Task: estimate the PBEsol ΔSCF on r²SCAN+rVV10 geometries result for an O atom (in C6H15HfO3; bonded to C and Hf; one of 3 alike) of the adsorbed product of the step O-H* + Hf(OEt)4 → O-Hf(OEt)3* + EtOH on α-cristobalite SiO2(101) with 4.9 single silanols per nm² (coverage 0.61 per nm²) (remark: its lab check passed, but had no case like this; the product may have lower forms).
Answer: BE(O 1s) relative to E_vac of the surface prior to adsorption (single-line experimental calibration) 536.74 eV and oxygen 1s core-electron binding energy shift (ΔCEBE) from the same level in the substrate -1.20 eV

Task: estimate the r²SCAN ΔSCF on r²SCAN+rVV10 geometries result for an O atom (bonded to C and Hf, and to Al of the surface; O-C 1.42 Å, O-Hf 2.23 Å, O-surface Al 1.78 Å) of intact adsorbed Hf(OMe)4 on OH-terminated amorphous Al2O3 (7.2 OH nm⁻²) (at a coverage of 0.90/nm²) (remark: its lab check passed, but had no case like this; one small patch, and a learned potential made the glass; the surface is metastable, as it has a lower form; partly dissociated, with a bond stretched by over 18%; a bond of the surface opens).
Answer: BE(O 1s) relative to E_vac of the surface prior to adsorption (single-line experimental calibration) 537.10 eV, oxygen 1s core-electron binding energy shift (ΔCEBE) from the same level in the substrate 1.07 eV, ΔBE_initial(O 1s) vs. substrate peak 0.80 eV and final-state component of the O 1s CLS (referenced to the substrate line) 0.27 eV